Q: What does PBEsol give for Ba3Au in No. 71?
A: The density ρ is 5.01 g/cm³ and the density of states at the Fermi level is 0.97 per eV per atom.

Q: What does r2SCAN+rVV10 give for LiTlMg2Te3 in No. 156?
A: The density ρ is 4.85 g/cm³, the energy relative to competing phases is 21 meV/atom and the E_coh per atom is 3.05 eV atom⁻¹.

Q: What does r2SCAN give for NaCa2N in R-3m?
A: The density ρ is 1.80 g/cm³, the energy relative to competing phases is 13 meV/atom, the E_coh per atom is 3.17 eV atom⁻¹ and the density of states at the Fermi level is 0.31 per eV per atom.

Q: What does r2SCAN give for NaPaO3 in No. 62?
A: The density ρ is 6.92 g/cm³, the energy relative to competing phases is 9 meV/atom and the E_coh per atom is 6.50 eV atom⁻¹.

Q: What does r2SCAN give for CaSn3Te4 in No. 221?
A: The density ρ is 5.81 g/cm³, the energy relative to competing phases is 6 meV/atom and the E_coh per atom is 3.28 eV atom⁻¹.

Task: estimate the r2SCAN+rVV10 result for SnSbBr in No. 156.
Answer: density ρ 4.80 g/cm³, energy relative to competing phases 144 meV/atom and E_coh per atom 2.86 eV atom⁻¹

Task: estimate the r2SCAN+rVV10 result for Sc2HfSe4 in No. 12.
Answer: density ρ 6.12 g/cm³, E_coh per atom 5.45 eV atom⁻¹ and density of states at the Fermi level 0.211 per eV per atom

Q: What does r2SCAN give for rubidium perrhenate (RbReO4) in No. 141?
A: The density ρ is 4.31 g/cm³ and the E_coh per atom is 5.30 eV atom⁻¹.
In experiments on RbReO4 (H0_4, I41/a), the density is 4.99 g/cm³.

Q: What does r2SCAN+rVV10 give for Mg2SbN in No. 194?
A: The density ρ is 4.63 g/cm³, the energy relative to competing phases is 29 meV/atom, the E_coh per atom is 3.50 eV atom⁻¹ and the density of states at the Fermi level is 0.10 per eV per atom.

Q: What does r2SCAN give for Al5Si5C5N4 in No. 156?
A: The density ρ is 3.13 g/cm³, the energy relative to competing phases is 89 meV/atom, the E_coh per atom is 5.94 eV atom⁻¹ and the density of states at the Fermi level is 0.06 per eV per atom.

Q: What does r2SCAN give for RbGaSe2 in No. 12?
A: The density ρ is 3.86 g/cm³, the energy relative to competing phases is 53 meV/atom and the E_coh per atom is 3.26 eV atom⁻¹.

Task: estimate the r2SCAN+rVV10 result for TlTaSe2 in P-6m2.
Answer: density ρ 9.20 g/cm³, energy relative to competing phases 33 meV/atom, E_coh per atom 4.78 eV atom⁻¹ and density of states at the Fermi level 0.45 per eV per atom

Task: estimate the r2SCAN+rVV10 result for Rb2NaYI6 in No. 225.
Answer: density ρ 3.95 g/cm³, energy relative to competing phases 44 meV/atom and E_coh per atom 3.19 eV atom⁻¹

Q: What does r2SCAN give for BaCu2Ge2 in No. 139?
A: The density ρ is 6.78 g/cm³, the energy relative to competing phases is 37 meV/atom, the E_coh per atom is 3.86 eV atom⁻¹ and the density of states at the Fermi level is 0.37 per eV per atom.

Task: estimate the r2SCAN result for Mo5SiP2 in No. 69 (no spin).
Answer: density ρ 8.48 g/cm³, E_coh per atom 5.31 eV atom⁻¹ and density of states at the Fermi level 0.894 per eV per atom

Q: What does r2SCAN give for LuYAu2 in No. 225?
A: The density ρ is 12.26 g/cm³, the energy relative to competing phases is 33 meV/atom, the E_coh per atom is 4.74 eV atom⁻¹ and the density of states at the Fermi level is 0.52 per eV per atom.